DFT results

formula, symmetry, theory, enthalpy of formation [eV/atom]
ZrPdGe, "P-6m2, #187", PET-OMAD-S (machine-learned potential), -0.86